Within r²SCAN on r²SCAN+rVV10 geometries, a free-standing (100) film of 6 cation layers cut from polar orthorhombic (Pca21) Hf0.5Zr0.5O2 (polar axis c, Hf and Zr in alternate planes, 1×2 cell, bare, doped with 2 Y for Hf and 1 O vacancy per 51 Å² cell, dopants in the second cation layer at the face with the lower vacuum level before doping) (remark: not checked against measurements; the doped film is only metastable) is found to have a dopant solution energy (bixbyite Y2O3 consumed, monoclinic HfO2 formed) of 0.583 eV per Y and a change in vacuum level difference upon doping (initially higher-E_vac face minus initially lower-E_vac face) of 0.39 eV. An O atom (bonded to 4 In; 3.67 Å from the defect) at an O vacancy holding one H (charge +1; as H on metal; the missing O was bonded to 3 In and 1 Ga; nearest metals In at 2.0 Å, In at 2.2 Å, In at 2.3 Å, Ga at 2.9 Å and In at 3.7 Å) in amorphous In-Ga-O with In:Ga = 3:1 was studied in HSE06 on r²SCAN geometries (remark: such values missed their lab check; a learned potential made the glass; the sign means little, as η is near 1), where its nuclear quadrupole coupling constant C_Q of ¹⁷O equals -1.83 MHz. Cd_Si in c-Si (charge 0, spin 1, about C3v symmetry, nucleus: Si with 3 Si at 2.33 Å and 1 Cd at 2.47 Å, 4.18 Å from the atom with the most spin) was studied in r²SCAN on HSE06 geometries (remark: the ground state is unsure; rough, as it's sensitive to the k-mesh; the isotropic part lacks core polarization), where its ²⁹Si a_iso equals 7.59 MHz and its A_dip(²⁹Si) (A∥ = A_iso + 2A_dip) equals 0.85 MHz. Within r²SCAN+rVV10, one He atom in OSG (SiCOH) with one methyl group per Si atom (modeled as Si22C22O33H66) (in one cell's bottleneck window, ringed by 14 silicon and 14 oxygen atoms, centered 1.59 Å from the nearest atom of the unperturbed matrix, closest approach 2.17 Å between helium and hydrogen) (remark: the glass is a bond-switching model) is found to have a site-to-site jump distance across the barrier of 5.5 Å, a largest net atomic displacement in the glass network on barrier crossing of 0.7 Å, an E_m of that single hop from its higher-energy site (coarser settings) of 0.16 eV and an activation energy for that single hop out of the deeper well (coarser computational settings) of 0.22 eV. MoO2Cl2 adsorbed on a full inhibitor layer of hexanethiol (bound by HexSH → C6H13* + S* + ½ H2; 2.6 per nm²), less one molecule per cell, on clean (110) facet of Mo (1.54 nm² supercell) was studied in r²SCAN+rVV10 (remark: the inhibitors move aside, over an unknown barrier), where its shortest distance from the molecule's O to the surface's Mo equals 2.02 Å, its shortest Mo(molecule)–Mo(surface) distance equals 2.42 Å, its height of the precursor's Mo relative to the undisturbed layer's topmost non-H atom equals -4.1 Å and its net charge of the adsorbed molecule by Bader charge analysis equals -1.89 e. Within r²SCAN+rVV10, a 7-layer WSe2 slab with the stacking sequence AbA-BcB-CaC-AbA-BcB-CaC-AbA (stacking notation starts at the bottom, capitals mark anions) (remark: not checked against measurements) is found to have an interlayer binding energy E_b per interface of 21.97 meV Å⁻². Within PBEsol, the Σ9 (552)/(-1-12)[1-10] asymmetric tilt grain boundary in fcc Ir (remark: the same calculation in r2SCAN missed its lab check) is found to have a GB energy of 1.579 J/m². a (21-31) twin boundary in hcp ruthenium was studied in PBEsol (remark: the same calculation in r2SCAN missed its lab check), where its GB energy equals 2.117 J/m².